Calculated properties

baddeleyite-type hafnium(IV) oxide, pair made of a zirconium dopant on a hafnium site and the lithium interstitial / HSE06 (remark: shallow levels aren't counted) / maximum stable defect charge q 1 e
4H-SiC (P63mc), Al on Si's site next to interstitial C / HSE06 (remark: shallow levels aren't counted) / maximum stable defect charge q 3 e / lowest stable q -2 e
baddeleyite (zirconium(IV) oxide), pair made of a gallium dopant on a zirconium site and an yttrium dopant on a zirconium site / HSE06 (remark: the host may rearrange around Ga_Zr–Y_Zr(0); shallow levels aren't counted) / maximum stable defect charge q 0 e
elemental silicon, pair made of tin on a lattice site and the hydrogen interstitial / HSE06 (remark: shallow levels aren't counted) / maximum stable defect charge q 1 e / lowest stable q -1 e
gallium mononitride, pair made of a carbon dopant on a gallium site and the fluorine interstitial / HSE06 (remark: C_Ga–F_i(+2) can rearrange into a lower defect; C_Ga–F_i can rearrange into a lower defect; shallow levels aren't counted) / maximum stable defect charge q 2 e